{"compound": "Hg2BaP2", "space_group": "#164", "method": "r2SCAN meta-GGA", "theoretical energy band gap [eV]": 0.00}
{"compound": "AuAgBr2", "space_group": "#49", "method": "HSE06+D3", "average volume per atom [Å^3/atom]": 25.9}
{"compound": "ZrGeO3", "space_group": "#148", "method": "rev-vdW-DF2", "net magnetization [Bohr magnetons per atom]": 0.00}
{"compound": "SnAuLu", "space_group": "#216", "method": "r2SCAN meta-GGA", "heat of formation [eV atom⁻¹]": -0.88}